Computed values

With hybrid DFT (HSE06), we obtain for rhombohedral Pt$_{4}$BiSb$_{3}$As$_{4}$ (R3, #146) (remark: doubtful: it includes the strain energy of another functional's geometry) an energy of mixing from PtSbAs and PtBiAs in the P213 structure of 6.167 meV/atom.